Simulation summary

halite-structured Al$_{0.67}$Sc$_{0.33}$N with a cation-site Si occupancy of 8.33% and an anion-site C occupancy of 8.33%, stress-free, one quasi-random Al28Sc16Si4C4N44 cell
functional: PBEsol
remark: not checked against measurements
a-axis length: 4.225 Å

θ-aluminum oxide, H$_{i}$, net spin 0 μB at charge +1 and 1 μB at charge 0
functional: DD-r2SCAN + one-dimensional multiphonon theory with HSE06 coupling
remark: one charge is never the lowest (negative U); such values missed their lab check badly, and real capture can be far faster
σ$_p$(T = 300 K) for direct multiphonon capture of a hole at a defect of charge 0: 1.3e-18 cm²

Ti(0001) with 3.4 F per nm² on its terrace, etch step *TiF + *F → TiF2(g) (the Ti is an adatom, and takes F from the terrace), 1.19 nm² cell
functional: r2SCAN+rVV10
remark: not checked against measurements; r2SCAN+rVV10's magnetism here may be an artefact; the open-shell product is less sure
overall barrier including desorption (largest rise from any state to a later one): 4.30 eV

reactant complex of the gas-phase protolysis TaH2(CH3O)Cp2 + CH3OH → TaH(CH3O)2Cp2 + H2, singlet
functional: ωB97M-V//ωB97X-D3(BJ)
remark: not checked against measurements
H − H(separated reactants) at 298 K: -46.6 kJ mol⁻¹

gas-phase reaction Hf(CH3O)(MeCp)2(CH3) + HOSiH2OSiH2OH → Hf(OSiH2OSiH2OH)(CH3O)(MeCp)2 + CH4, second reactant: a molecular model of a pair of neighbouring silanols; surface modeled: silica
functional: ωB97X-D3(BJ)
d(H–O) of the new bond in the first product: 0.98 Å
H–O Mayer bond order in the first product (new bond): 0.85

amorphous In-Ga-O with In:Ga = 1:5, O atom (bonded to 2 In and 2 Ga; to 1 In and 2 Ga without the defect; 3.66 Å from the defect) at interstitial H (charge -1; as a hydroxyl; nearest metals Ga at 2.5 Å, Ga at 2.6 Å, Ga at 2.8 Å, Ga at 3.0 Å and Ga at 3.2 Å)
functional: HSE06 on r2SCAN geometries
remark: such values missed their lab check; a learned potential made the glass; metals trap two of the electrons, and in HSE06 such forms are almost never as stable as charge +1; includes a lasting rearrangement of the glass
¹⁷O quadrupolar coupling constant C_Q: 2.77 MHz

gas-phase dissociative electron attachment e⁻ + CoCp(chd) → Co(chd)⁻ + Cp, chd: 1,3-cyclohexadiene
functional: PBE0-D3(BJ)//ωB97X-D3(BJ)
remark: not checked against measurements; the double hybrid and the other functionals disagree; a ground state's spin is unsure
thermochemical onset at 0 K: 3.49 eV

unmodified NiAl (110) surface, ordered monolayer of the phosphonic acid C12H24F3O3P (R-PO(OH)2 → RPO3H* + ½ H2, R = 12,12,12-trifluorododecyl), 3.46 molecules per nm², 2 per cell
functional: optB88-vdW on rev-vdW-DF2 geometries
remark: not checked against measurements
SAM formation energy per molecule vs the unfunctionalized surface and gas-phase precursor (negative if exothermic): -3.82 eV

beta-silicon nitride, Rh$_{Si}$, charge 0, spin 1/2, about Cs symmetry, nucleus: N with 2 Si at 1.71 to 1.72 Å and 1 Rh at 1.84 Å, 1.84 Å from the atom with the most spin
functional: HSE06
¹⁴N principal hyperfine coupling constant (smallest in magnitude): 7.35 MHz
intermediate-magnitude principal value of the ¹⁴N hyperfine tensor: 11.5 MHz
largest-magnitude principal value of the ¹⁴N hyperfine tensor: 29.2 MHz
core-polarization contribution to the ¹⁴N isotropic hyperfine coupling constant: -3.82 MHz

ScF3(100) at its fivefold site, ligand transfer F* + AlCl(CH3)2 → CH3* + AlFCl(CH3), which hands CH3 to a top Sc atom (originally bonded to 5 F; already with 1 CH3 in place of as many F), 1.62 nm² cell
functional: r2SCAN+rVV10
remark: other bonds change too; the product has a lower form
d(C–Sc) of the new bond in the product: 2.32 Å

H-passivated Ge(001)-(2×1), reaction GeH3(g) + H* → GeH4(g) (abstraction by a radical) at a surface Ge atom, 2.56 nm² cell
functional: rev-vdW-DF2//r2SCAN+rVV10
remark: r2SCAN+rVV10 missed its lab check on barriers; no saddle was found; the barrier from the intact adsorbed state is unknown
overall energy barrier including desorption (largest rise from any state to a later one): 0.21 eV

polar o-ZrO$_2$ co-doped with cation-site La (6.25%) and anion-site Cl (3.12%), stress-free, one quasi-random Zr30La2O62Cl2 cell, single domain, axis 1 the long one and 3 along the polarization as counted from fluorite
functional: HSE06
remark: not checked against measurements
stiffness coefficient C44: 80 GPa
stiffness coefficient C55: 73 GPa
stiffness coefficient C66: 103 GPa